r2SCAN predicts that TiPdAg<sub>2</sub> (space group P2/m) has a formation enthalpy of -0.24 eV/atom. r2SCAN+rVV10 gives LiNiBi (space group Pnma) a formation enthalpy of -0.18 eV/atom. r2SCAN predicts that Zr<sub>6</sub>Pd<sub>16</sub>In<sub>7</sub> (space group Fm-3m) has a formation enthalpy of -0.61 eV/atom. r2SCAN gives La2Zr2O5Se2 (space group I4/mmm) a formation enthalpy of -3.33 eV/atom. r2SCAN gives Ac4Ti3O12 (space group P63) a formation enthalpy of -3.62 eV/atom. r2SCAN+U+rVV10 gives Co<sub>3</sub>O<sub>4</sub> (space group C2/m) a formation enthalpy of -1.05 eV/atom. Experimentally, Co3O4 (Fd-3m) has a formation enthalpy of -1.2823 eV/atom (298 K). r2SCAN predicts that α-Al<sub>2</sub>O<sub>3</sub> (space group R-3c) has a formation enthalpy of -3.33 eV/atom. Experimentally, Al2O3 (R-3c) has a formation enthalpy of -1675.7 kJ/mol (rhombohedral, 298 K). r2SCAN gives BaVReO<sub>7</sub> (space group P2<sub>1</sub>) a formation enthalpy of -2.47 eV/atom. r2SCAN gives B<sub>6</sub>N<sub>5</sub> (space group C2/m) a formation enthalpy of -1.14 eV/atom. r2SCAN gives Ir4Si3Te (space group P21/c) a formation enthalpy of -0.55 eV/atom. r2SCAN gives BaTi8Sn7O24 (space group R3) a formation enthalpy of -2.64 eV/atom. r2SCAN+rVV10 predicts that ZnBe<sub>3</sub>Te<sub>4</sub> (space group P-43m) has a formation enthalpy of -0.46 eV/atom.